First-principles data

BaCa2Sb2(10-10) surface [P-3m1], outermost layer a half layer of Ba, subsurface CaSb by r2SCAN+rVV10 -> outward relaxation of surface Ba atoms relative to the slab center -0.35 Å
delafossite AgInO2(01-12) surface, outermost layer O, subsurface AgIn by r2SCAN meta-GGA -> outward relaxation of surface O atoms relative to the slab center -0.04 Å
α-Al2O3 [R-3c], gallium replacing aluminum paired with zinc replacing aluminum by HSE06 hybrid DFT (remark: some electrons of Ga_Al–Zn_Al(-3) may be the host's own) -> charge-state transition level (-/3-) referenced to the VBM 7.86 eV, charge-state transition level (-/3-) under the CBM 0.25 eV
CaV4O10(100) surface [Aem2], outermost layer a half layer of O, subsurface VO by r2SCAN meta-GGA -> half the trace of the surface stress tensor (tensile positive) 0.3 N/m
Ca2MnO4(100) surface [I4/mmm], outermost layer Ca2MnO4, subsurface Ca2MnO4, from the bulk band edges by HSE06 hybrid DFT -> ionisation energy 5.92 eV
SnTe [Pnma], antimony replacing tin by HSE06 hybrid DFT -> charge-state transition level (+/0) referenced to the VBM 0.47 eV, charge-state transition level (+/0) under the CBM 0.00 eV
Sr3WO6 [P21/c], Ho on Sr's site, site 2a at 0 0 0 by r2SCAN with HSE06 band edges (remark: further charges may be stable; 4f levels left out) -> charge-state transition level (+/0) referenced to the VBM 3.83 eV, charge-state transition level (+/0) under the CBM 0.70 eV
Pd5Te8Se2 [Cm] by r2SCAN+rVV10 -> layer thickness between outermost atomic planes 3.15 Å, interlayer d-spacing of the bulk 5.11 Å, minimum interlayer atom–atom distance 3.27 Å
Cu2PtCl6 [R-3] by r2SCAN+rVV10 -> spin-orbit-corrected cohesive energy E_coh 3.11 eV per atom
Mg2Al2S5 [P-3m1], Al vacancy by r2SCAN+rVV10 with HSE06 band edges (remark: further charges may be stable) -> unpaired-electron count n_unp at a net charge of +1 0.00, unpaired-electron count n_unp at a net charge of 0 1, unpaired-electron count n_unp at a net charge of -1 0.00, unpaired-electron count n_unp at a net charge of -3 0.00
silver subfluoride (Ag2F), dilute solid solution of tellurium by r2SCAN meta-GGA (remark: it replaces Ag; with a chemical potential of -0.2 eV for the replaced atom) -> solution energy E_sol (elemental solute reference) 0.06 eV
Ni2Si0.5Ge0.5O4 [Fd-3m], random alloy by HSE06 hybrid DFT -> calculated VBM–CBM gap 4.43 eV
BaSnF6 [R-3], oxygen replacing fluorine by r2SCAN with HSE06 band edges -> unpaired-electron count n_unp at a net charge of +2 1, unpaired-electron count n_unp at a net charge of +1 0.00, unpaired-electron count n_unp at a net charge of 0 1, unpaired-electron count n_unp at a net charge of -1 0.00
Nb2Ru3Ge2(10-14) surface [R3m], outermost layer a half layer of Ru, subsurface NbGe, from the bulk band edges by HSE06 hybrid DFT -> CBM depth below vacuum 3.57 eV
Pd2Si(111) surface [P4/nmm], outermost layer Si, subsurface Pd by r2SCAN meta-GGA -> half the trace of the surface stress tensor (tensile positive) 1.6 N/m
CuAlBr4 [P-42c], Tm on Cu's site by r2SCAN+rVV10 with HSE06 band edges -> non-4f unpaired-electron count for net charge +2 0.00, non-4f unpaired-electron count for net charge +1 1, non-4f unpaired-electron count for net charge 0 0.00, non-4f unpaired-electron count for net charge -2 0.00